Computed values

YIn3Sc2N6 in P3m1 / HSE06 / calculated band gap: 2.39 eV
KNaSr2Cl6 in R3, +2.25% uniaxial strain along [11-20] / r²SCAN / cell volume per atom: 31.2 Å³ per atom
Hf2WS4Se2 in P3m1 / r²SCAN / density of states within about 0.2 eV of the Fermi energy: 0.205 states/eV per atom
Nb15Ti in Pm-3m / PET-OMAD-S (machine-learned potential) / polycrystalline P-wave velocity: 4.453 km/s / polycrystalline transverse sound velocity: 1.529 km/s / elastic Debye temperature θD: 199.5 K
Bi2FeF8 in C2/m, +0.5% biaxial strain in the (001) plane / r²SCAN / net magnetic moment μ: 0.36 μB per atom
PtRuV2 in Cmmm / PBEsol / density of states within about 0.4 eV of the Fermi energy: 0.835 states/eV per atom
Ga7Ge5 in Cm / PBEsol / density of states within about 0.4 eV of the Fermi energy: 0.435 states/eV per atom
NpSb in P4/mmm / r²SCAN (remark: doubtful: it relaxed to a cell whose proportions differ from the given one's by over 8%) / density of states within about 0.2 eV of the Fermi energy: 0.835 states/eV per atom / mean magnitude of the group velocity on the Fermi surface: 3.355 10⁵ m/s / spin polarisation of the electronic states near the Fermi level: 69.36 % / largest local spin magnetic moment μ_spin: 4.027 μB [measured: NpSb (NaCl type, Fm-3m): ordered moment = 2.5 μB (for Np)]
ULi4O5 in I4/m, +0.75% biaxial strain in the (001) plane / r²SCAN / strain-induced change in total energy: 0.543 meV atom⁻¹ / mean biaxial stress (tension positive): 1.142 GPa
Zr4N in Cmce / PBEsol / enthalpy of formation: -0.84 eV per atom
Nb4NaK3O12 in Im-3m, -3.6% biaxial strain in the (111) plane / r²SCAN / calculated direct band gap: 1.979 eV
Os3WP6Sb2 in Cm / WC / density of states within about 0.4 eV of the Fermi energy: 0.350 states/eV per atom